Computed values

HfZr2B6 [No. 166]; PET-OMAD-S (machine-learned potential); formation energy -1.07 eV per atom